DFT results

According to DFT (LDA), Tl2HgSiSe4 [I-42m] (shear strain of +3.6% between the [110] and [001] directions) has a strain energy of 1.005 meV per atom and a σ_shear of 0.356 GPa.